Calculated properties

When GaBi3Se6 (space group Pnma) is calculated with r2SCAN, the calculated smallest direct gap is 1.51 eV.

We ran r2SCAN on Zn2Mg2SiN4 (space group Pca2_1) and found that its calculated smallest direct gap is 1.55 eV.

When BeMgS2 (space group Pmn2_1) is calculated with r2SCAN+rVV10, the calculated smallest direct gap is 2.91 eV.

When RuK3O3 (space group P4_2/mnm) is calculated with HSE06, the calculated smallest direct gap is 3.15 eV.

We ran r2SCAN on SrRuO4 (space group P21/c) and found that its calculated smallest direct gap is 1.20 eV.

When TiGeNbTe4 (space group P21/c) is calculated with r2SCAN+rVV10, the calculated smallest direct gap is 0.27 eV.

When Bi2Au3Cs3 (space group C2/c) is calculated with HSE06, the calculated smallest direct gap is 1.72 eV and the calculated band gap including spin-orbit coupling is 1.50 eV.

When RuSr3LiO6 (space group R-3c) is calculated with HSE06, the calculated smallest direct gap is 2.93 eV.

In the lab, RbSb (P212121) shows a band gap of 0.88 eV. When RbSb (space group P2_12_12_1) is calculated with HSE06, the calculated smallest direct gap is 1.13 eV.

When SnSr4O5 (space group P4/nmm) is calculated with r2SCAN, the calculated smallest direct gap is 0.45 eV.

We ran HSE06 on Pt4Zr3Sb4 (space group Pc) and found that its calculated smallest direct gap is 1.22 eV.

We ran r2SCANh on Mo4Li3O5N3 (space group P1) (no spin) and found that its calculated smallest direct gap is 0.97 eV and its density is 5.79 g/cm^3.

When AlCdMgLiTe4 (space group I-4) is calculated with HSE06, the calculated smallest direct gap is 2.81 eV.

We ran HSE06 on Ta2ZrO6 (space group P2_1/c) and found that its calculated smallest direct gap is 1.24 eV, its density is 8.50 g/cm^3 and its signed distance to the hull of all other phases (positive above) is 50 meV atom⁻¹.

When WPtO4 (space group Cmmm) is calculated with HSE06, the calculated smallest direct gap is 0.83 eV, the calculated band gap including spin-orbit coupling is 0.62 eV, the density is 7.38 g/cm^3 and the signed distance to the hull of all other phases (positive above) is 207 meV atom⁻¹.

When In3CuSb2Te2 (space group P-4m2) is calculated with HSE06, the calculated smallest direct gap is 0.56 eV.